DFT results

[Boltzmann equation in PET-MAD, on a structure that the potential relaxed and DFT didn't] scheelite-type yttrium orthovanadate, temperature: 600: off-diagonal share of the lattice thermal conductivity at 600 K in an MLIP-based BTE calculation = 15 %, MLIP-BTE ratio of four-phonon to total scattering for heat-conducting modes at T = 600 K = 7 %, phonon MFP at 50% of cumulative κ_L at 600 K from the Boltzmann transport equation with an MLIP = 10.0 nm
[r2SCAN+rVV10] Ho2SbTe [P-6m2] (remark: 4f moments left out): magnetic moment per atom = 0.00 Bohr magnetons per atom
[r2SCAN] alpha-LiNH2 [I-4]: zero-field quadrupolar resonance frequency ν_NQR for Li-7 = 0.069 MHz, quadrupole coupling constant C_Q of ⁷Li = 0.137 MHz
[a learned potential, quasi-harmonic to first order, on a structure that the potential relaxed and DFT didn't] Yb2Bi [I4/mmm]: orientationally averaged coefficient of linear thermal expansion α at 300 K from a machine-learned interatomic potential = 16.8 ppm/K, Grüneisen parameter γ at 300 K (MLIP) = 1.35, (∂P/∂T)_V at 300 K from a machine-learned interatomic potential = 1.75 MPa/K, linear thermal expansion coefficient along the a axis at 300 K from a machine-learning potential = 18.5 ppm/K, α_b (300 K, MLIP) = 18.5 ppm/K, coefficient of linear thermal expansion parallel to c at 300 K (machine learning force field) = 13.3 ppm/K
[r2SCAN+rVV10 with independent particles and HSE06's gap, where absorption reaches 1 per μm] Cs2CuVS4 [Fddd] (remark: by direct transitions alone, 0.37 eV above the indirect gap): photon energy at which the absorption coefficient reaches 1 μm⁻¹ = 2.66 eV
[r2SCAN] ThB2C2 [P4/mbm, no. 127]: formation energy from the elements = -0.45 eV/atom
[r2SCAN] Th5Si4Te3 [R3m, no. 160]: G-modulus = 42 GPa, elastic modulus = 108 GPa
[r2SCAN+rVV10] Ba2TeI2 [R-3m, no. 166] (remark: without LO-TO splitting): ω_max(Γ) = 121 1/cm
[r2SCAN+rVV10] Be(BF4)F [I212121, no. 24]: magnetic moment per atom = 0.00 Bohr magnetons per atom
[r2SCAN] K2NaBF6 [Fm-3m, no. 225] (remark: without LO-TO splitting): ω_max(Γ) = 600 1/cm
[HSE06] Ba2LuBiO6 [R-3, no. 148]: cell volume per atom = 15.4 Å3/atom
[r2SCAN] Mg2PdH2 [I4/mmm, no. 139]: formation energy from the elements = -0.31 eV/atom
[r2SCAN+rVV10] MnP-type RhSb: magnetic moment per atom = 0.00 Bohr magnetons per atom
[r2SCAN+rVV10] NaAgO2 [Pnma, no. 62]: decomposition energy ΔE_d (compound minus competing phases) = 50 meV per atom
[DD-r2SCANH with spin-orbit coupling] SrBeF4 [P21/c]: computed band-gap energy = 13.84 eV
[r2SCAN] HfF4 (hafnium tetrafluoride) [C2/c, no. 15]: computed minimum vertical gap between the valence and conduction bands = 6.26 eV